Simulation summary

Oxygen replacing sulfur in monoclinic Li₂PbSnS₂Se₂ (space group #5) (on 1 of 8 sublattice sites) was studied in DFT-PBEsol, where its energy of substitution equals -1.30 eV.

Nitrogen replacing oxygen (6-fold site) in orthorhombic BaPbTa₂O₆ (space group #65) (on 1 of 18 sublattice sites) was studied in DFT-PBEsol, where its energy of substitution equals 2.03 eV.

Within PET-OMAD-S+D3(BJ) (machine-learned potential), phosphorus replacing silicon in orthorhombic Ca₃SiO (space group #74) (on 1 of 8 sublattice sites) is found to have an energy of substitution of -0.95 eV.

Within vdW-DF-cx, tin replacing aluminum (site 2 of 5) in tetragonal La₂AgAl₇ (space group #115) (on 1 of 28 sublattice sites) (remark: doubtful: it includes the strain energy of another functional's geometry) is found to have an energy of substitution of 0.45 eV.

Lead replacing indium (6-fold site) in orthorhombic In₂BiSe₄ (space group #74) (on 1 of 8 sublattice sites) was studied in PET-OMat-S (machine-learned potential), where its energy of substitution equals -0.11 eV.

Within MACE-MPA-0 (machine-learned potential), Se substituting for S (site 1 of 2) in AuAgS4 (space group P2/c) (1 in 16) is found to have an energy of substitution of -0.05 eV.

Within DFT-HSE06, Ti substituting for Hf (14-fold site) in Hf4O (space group Pm-3m) (1 in 32) (remark: doubtful: it includes the strain energy of another functional's geometry) is found to have an energy of substitution of 0.13 eV.

Selenium replacing oxygen (6-fold site) in hexagonal lanthanum oxide (space group #164) (on 1 of 18 sublattice sites) was studied in DFT-HSE06, where its energy of substitution equals 2.55 eV.

Within BLYP, hafnium replacing zirconium in hexagonal ZrNi₃Ge₂ (space group #194) (on 1 of 6 sublattice sites) (remark: doubtful: it includes the strain energy of another functional's geometry) is found to have an energy of substitution of 0.35 eV.

Bi substituting for S (site 2 of 4) in SrB2S4 (space group Cc) (1 in 24) was studied in DFT-HSE06, where its energy of substitution equals 3.68 eV.

Tin replacing indium in trigonal SrPtIn (space group #157) (on 1 of 9 sublattice sites) was studied in DFT-HSE06, where its energy of substitution equals -0.17 eV.

Tin replacing silicon in trigonal Sc₃MnAl₃Si₂ (space group #157) (on 1 of 6 sublattice sites) was studied in DFT-PBEsol (remark: not the ground state), where its energy of substitution equals 0.87 eV.

Cl substituting for F in Rb2NaTiF6 (space group Fm-3m) (1 in 24) was studied in r²SCAN+D3(BJ) (remark: doubtful: the cells may differ in a second way, such as a distortion that only some of them made, so their differences needn't come from the stated change), where its energy of substitution equals 1.74 eV.

Be substituting for Pb (site 2 of 2) in Pb3O4 (space group Pbam) (1 in 12) was studied in DFT-r2SCAN, where its energy of substitution equals -1.72 eV.

Zn substituting for In (site 3 of 4) in In4AlP4As (space group Imm2) (1 in 12) was studied in DFT-r2SCAN, where its energy of substitution equals 0.87 eV.

Chlorine replacing sulfur in cubic Zr₂AgS₄ (space group #227) (on 1 of 32 sublattice sites) was studied in DFT-PBEsol, where its energy of substitution equals 0.12 eV.

Ge substituting for Al in Hf2Cr3Al (space group R-3m) (1 in 4) was studied in DFT-PBEsol, where its energy of substitution equals -0.77 eV.

Within rev-vdW-DF2, germanium replacing phosphorus (next to 2 Al, 1 Ga and 1 P) in monoclinic ordered Ga₀.₅Al₀.₅P (space group #12) (on 1 of 16 sublattice sites) (remark: doubtful: it includes the strain energy of another functional's geometry) is found to have an energy of substitution of 1.49 eV.

Within DFT (LDA), gallium replacing germanium in wurtzite-stannite Cu₂HgGeS₄ (space group #31) (on 1 of 4 sublattice sites) (remark: doubtful: it includes the strain energy of another functional's geometry) is found to have an energy of substitution of -0.66 eV.

Tungsten replacing silver in monoclinic AgNCO (space group #11) (on 1 of 8 sublattice sites) was studied in r²SCAN+D3(BJ)-ATM (remark: doubtful: it includes the strain energy of another functional's geometry), where its energy of substitution equals 3.97 eV.

Within DFT-HSE06, Mg substituting for Na (next to 3 F and 3 O) in Na2BSO4F3 (space group P-1) (1 in 8) is found to have an energy of substitution of 3.33 eV.

Iron replacing nickel in wolframite-type nickel molybdate (on 1 of 4 sublattice sites) was studied in DFT-PBEsol (remark: not the ground state), where its energy of substitution equals -0.87 eV.

Within MACE-MPA-0 (machine-learned potential), gallium replacing aluminum (site 1 of 2) in hexagonal YNi₂Al₃ (space group #191) (on 1 of 18 sublattice sites) is found to have an energy of substitution of 0.16 eV.

Within DFT-PBEsol, antimony replacing mercury in tetragonal AgHg₂TlS₄ (space group #121) (on 1 of 8 sublattice sites) is found to have an energy of substitution of 1.00 eV.